r2SCAN + spin-orbit coupling run on orthorhombic cesium tin arsenide Cs2SnAs2 in Ibam, orthorhombic, mobile holes (h⁺) (remark: The undoped crystal's own electrons and holes change the coefficient by 10 μV/K or more up to 10¹⁸ per cm³ at 900 K, and the second set's often at heavier doping and lower temperature too. Those values hang on the gap, and on giving electrons and holes the same relaxation time. r2SCAN usually makes a gap too narrow. HSE06 gives these bands a gap of 1.68 eV) finished: Seebeck coefficient at 900 K and a carrier concentration of 1e+18 cm⁻³ = 662 uV/K, Seebeck coefficient at 900 K and a carrier concentration of 1e+19 cm⁻³ = 486 uV/K, Seebeck coefficient at 900 K and a carrier concentration of 1e+20 cm⁻³ = 293 uV/K, Seebeck coefficient at 900 K and a carrier concentration of 1e+21 cm⁻³ = 130 uV/K
HSE06 + spin-orbit coupling run on tetragonal strontium tin sulfide Sr4SnS5 in I4, tetragonal, mobile holes (h⁺) finished: Seebeck coefficient at 900 K and a carrier concentration of 1e+18 cm⁻³ = 689 uV/K, Seebeck coefficient at 900 K and a carrier concentration of 1e+19 cm⁻³ = 490 uV/K, Seebeck coefficient at 900 K and a carrier concentration of 1e+20 cm⁻³ = 290 uV/K, Seebeck coefficient at 900 K and a carrier concentration of 1e+21 cm⁻³ = 76 uV/K
r2SCAN + spin-orbit coupling run on α-TeO2 in P41212, holes finished: Seebeck coefficient at 900 K and a carrier concentration of 1e+18 cm⁻³ = 832 uV/K, Seebeck coefficient at 900 K and a carrier concentration of 1e+19 cm⁻³ = 634 uV/K, Seebeck coefficient at 900 K and a carrier concentration of 1e+20 cm⁻³ = 436 uV/K, Seebeck coefficient at 900 K and a carrier concentration of 1e+21 cm⁻³ = 238 uV/K
r2SCAN + spin-orbit coupling run on kuksite (Pb3Zn3TeO14P2), conduction electrons finished: Seebeck coefficient at 900 K and a carrier concentration of 1e+18 cm⁻³ = -564 uV/K, Seebeck coefficient at 900 K and a carrier concentration of 1e+19 cm⁻³ = -367 uV/K, Seebeck coefficient at 900 K and a carrier concentration of 1e+20 cm⁻³ = -181 uV/K, Seebeck coefficient at 900 K and a carrier concentration of 1e+21 cm⁻³ = -44 uV/K
HSE06 + spin-orbit coupling run on ThNBr in P4/nmm, electrons finished: Seebeck coefficient at 900 K and a carrier concentration of 1e+18 cm⁻³ = -573 uV/K, Seebeck coefficient at 900 K and a carrier concentration of 1e+19 cm⁻³ = -376 uV/K, Seebeck coefficient at 900 K and a carrier concentration of 1e+20 cm⁻³ = -188 uV/K, Seebeck coefficient at 900 K and a carrier concentration of 1e+21 cm⁻³ = -49 uV/K
HSE06 + spin-orbit coupling run on AgGeBO4 in I-4, holes finished: Seebeck coefficient at 900 K and a carrier concentration of 1e+18 cm⁻³ = 850 uV/K, Seebeck coefficient at 900 K and a carrier concentration of 1e+19 cm⁻³ = 651 uV/K, Seebeck coefficient at 900 K and a carrier concentration of 1e+20 cm⁻³ = 453 uV/K, Seebeck coefficient at 900 K and a carrier concentration of 1e+21 cm⁻³ = 253 uV/K
HSE06 + spin-orbit coupling run on trigonal HfMo2O8 (hafnium molybdate) in P-3m1, trigonal, conduction electrons finished: Seebeck coefficient at 900 K and a carrier concentration of 1e+18 cm⁻³ = -721 uV/K, Seebeck coefficient at 900 K and a carrier concentration of 1e+19 cm⁻³ = -523 uV/K, Seebeck coefficient at 900 K and a carrier concentration of 1e+20 cm⁻³ = -328 uV/K, Seebeck coefficient at 900 K and a carrier concentration of 1e+21 cm⁻³ = -150 uV/K
HSE06 + spin-orbit coupling run on Ca3(BO3)2 in R-3c, holes finished: Seebeck coefficient at 900 K and a carrier concentration of 1e+18 cm⁻³ = 780 uV/K, Seebeck coefficient at 900 K and a carrier concentration of 1e+19 cm⁻³ = 581 uV/K, Seebeck coefficient at 900 K and a carrier concentration of 1e+20 cm⁻³ = 383 uV/K, Seebeck coefficient at 900 K and a carrier concentration of 1e+21 cm⁻³ = 189 uV/K
r2SCAN + spin-orbit coupling run on NaNiIO6 in P312, holes (remark: The holes are so heavy that they may hop rather than move in bands, which the calculation assumes) finished: Seebeck coefficient at 900 K and a carrier concentration of 1e+18 cm⁻³ = 864 uV/K, Seebeck coefficient at 900 K and a carrier concentration of 1e+19 cm⁻³ = 671 uV/K, Seebeck coefficient at 900 K and a carrier concentration of 1e+20 cm⁻³ = 473 uV/K, Seebeck coefficient at 900 K and a carrier concentration of 1e+21 cm⁻³ = 276 uV/K
r2SCAN + spin-orbit coupling run on tetragonal silver magnesium indium selenide AgMg2InSe4 in I-42m, tetragonal, mobile holes (h⁺) finished: Seebeck coefficient at 900 K and a carrier concentration of 1e+18 cm⁻³ = 778 uV/K, Seebeck coefficient at 900 K and a carrier concentration of 1e+19 cm⁻³ = 580 uV/K, Seebeck coefficient at 900 K and a carrier concentration of 1e+20 cm⁻³ = 383 uV/K, Seebeck coefficient at 900 K and a carrier concentration of 1e+21 cm⁻³ = 196 uV/K
HSE06 + spin-orbit coupling run on α-elemental tin in Fd-3m, cubic, conduction electrons finished: Seebeck coefficient at 900 K and a carrier concentration of 1e+18 cm⁻³ = -124 uV/K, Seebeck coefficient at 900 K and a carrier concentration of 1e+19 cm⁻³ = -150 uV/K, Seebeck coefficient at 900 K and a carrier concentration of 1e+20 cm⁻³ = -161 uV/K
HSE06 + spin-orbit coupling run on monoclinic PdHgP2O7 in C2/c, monoclinic, conduction electrons finished: Seebeck coefficient at 900 K and a carrier concentration of 1e+18 cm⁻³ = -738 uV/K, Seebeck coefficient at 900 K and a carrier concentration of 1e+19 cm⁻³ = -540 uV/K, Seebeck coefficient at 900 K and a carrier concentration of 1e+20 cm⁻³ = -342 uV/K, Seebeck coefficient at 900 K and a carrier concentration of 1e+21 cm⁻³ = -148 uV/K
HSE06 + spin-orbit coupling run on Mg3MoO6 in R3, holes finished: Seebeck coefficient at 900 K and a carrier concentration of 1e+18 cm⁻³ = 856 uV/K, Seebeck coefficient at 900 K and a carrier concentration of 1e+19 cm⁻³ = 658 uV/K, Seebeck coefficient at 900 K and a carrier concentration of 1e+20 cm⁻³ = 460 uV/K, Seebeck coefficient at 900 K and a carrier concentration of 1e+21 cm⁻³ = 265 uV/K
HSE06 + spin-orbit coupling run on CdBeTe2 in I-42d, electrons finished: Seebeck coefficient at 900 K and a carrier concentration of 1e+18 cm⁻³ = -670 uV/K, Seebeck coefficient at 900 K and a carrier concentration of 1e+19 cm⁻³ = -472 uV/K, Seebeck coefficient at 900 K and a carrier concentration of 1e+20 cm⁻³ = -284 uV/K, Seebeck coefficient at 900 K and a carrier concentration of 1e+21 cm⁻³ = -132 uV/K
r2SCAN + spin-orbit coupling run on skutterudite iridium triarsenide, conduction electrons (remark: The undoped crystal's own electrons and holes change the coefficient by 10 μV/K or more up to 10¹⁹ per cm³ at 600 K and up to 10¹⁹ at 900 K, and the second set's often at heavier doping and lower temperature too. Those values, of which some even have their sign reversed, hang on the gap, and on giving electrons and holes the same relaxation time. r2SCAN usually makes a gap too narrow. HSE06 gives these bands a gap of 0.78 eV) finished: Seebeck coefficient at 900 K and a carrier concentration of 1e+18 cm⁻³ = 145 uV/K, Seebeck coefficient at 900 K and a carrier concentration of 1e+19 cm⁻³ = -148 uV/K, Seebeck coefficient at 900 K and a carrier concentration of 1e+20 cm⁻³ = -366 uV/K, Seebeck coefficient at 900 K and a carrier concentration of 1e+21 cm⁻³ = -183 uV/K
HSE06 + spin-orbit coupling run on trigonal mercury arsenide HgAs2 in P-3m1, trigonal, conduction electrons finished: Seebeck coefficient at 900 K and a carrier concentration of 1e+18 cm⁻³ = -86 uV/K, Seebeck coefficient at 900 K and a carrier concentration of 1e+19 cm⁻³ = -161 uV/K, Seebeck coefficient at 900 K and a carrier concentration of 1e+20 cm⁻³ = -207 uV/K, Seebeck coefficient at 900 K and a carrier concentration of 1e+21 cm⁻³ = -88 uV/K